Simulation summary

Q: What does DFT (r2SCAN) give for N in an interstitial position (N_i) in Sc6Pd6CuAl16 [Fm-3m, No. 225]?
A: The E_bind (single N interstitial) is 1.76 eV, the lattice volume expansion due to a single nitrogen interstitial is 5.2 Å³ and the Δμ_tot of the cell upon incorporation of a single N atom is 0.00 Bohr magnetons.

Task: estimate the DFT (r2SCAN) result for interstitial N in Ti3W2Si3 [P63/mcm].
Answer: E_bind (single N interstitial) 4.01 eV, lattice volume expansion due to a single nitrogen interstitial -1.8 Å³ and Δμ_tot of the cell upon incorporation of a single N atom 0.00 Bohr magnetons

Task: estimate the DFT (r2SCAN) result for interstitial N in Sc9Ti11Si12 [P-62m].
Answer: E_bind (single N interstitial) 3.77 eV, lattice volume expansion due to a single nitrogen interstitial -1.8 Å³ and Δμ_tot of the cell upon incorporation of a single N atom 0.05 Bohr magnetons

Q: What does DFT (r2SCAN) give for interstitial N in Hf3PdAl2 [Fd-3m]?
A: The E_bind (single N interstitial) is 4.53 eV, the lattice volume expansion due to a single nitrogen interstitial is -0.5 Å³ and the Δμ_tot of the cell upon incorporation of a single N atom is -3.18 Bohr magnetons.

Task: estimate the DFT (r2SCAN) result for N in an interstitial position (N_i) in Ca5Al2 [Ibam, No. 72].
Answer: E_bind (single N interstitial) 2.46 eV, lattice volume expansion due to a single nitrogen interstitial -7.3 Å³ and Δμ_tot of the cell upon incorporation of a single N atom 0.67 Bohr magnetons

Q: What does DFT (r2SCAN) give for N in an interstitial position (N_i) in Sr3LaAl8 [Cmcm, No. 63]?
A: The E_bind (single N interstitial) is 1.85 eV, the lattice volume expansion due to a single nitrogen interstitial is 8.1 Å³ and the Δμ_tot of the cell upon incorporation of a single N atom is -1.49 Bohr magnetons.

Task: estimate the DFT (r2SCAN) result for N in an interstitial position (N_i) in YTiGe [I4/mmm, No. 139].
Answer: E_bind (single N interstitial) 3.69 eV, lattice volume expansion due to a single nitrogen interstitial 1.6 Å³ and Δμ_tot of the cell upon incorporation of a single N atom -1.16 Bohr magnetons

Task: estimate the DFT (r2SCAN) result for N in an interstitial position (N_i) in LaGaSn [P3m1, No. 156].
Answer: E_bind (single N interstitial) 0.79 eV, lattice volume expansion due to a single nitrogen interstitial 12.9 Å³ and Δμ_tot of the cell upon incorporation of a single N atom 0.00 Bohr magnetons

Task: estimate the DFT (r2SCAN) result for N in an interstitial position (N_i) in Th5Si4 [P6/mmm, No. 191].
Answer: E_bind (single N interstitial) 2.72 eV, lattice volume expansion due to a single nitrogen interstitial 1.8 Å³ and Δμ_tot of the cell upon incorporation of a single N atom 0.00 Bohr magnetons

Q: What does DFT (r2SCAN) give for N in an interstitial position (N_i) in Th3Si2 [P4/mbm, No. 127]?
A: The E_bind (single N interstitial) is 2.85 eV, the lattice volume expansion due to a single nitrogen interstitial is 3.1 Å³ and the Δμ_tot of the cell upon incorporation of a single N atom is 0.00 Bohr magnetons.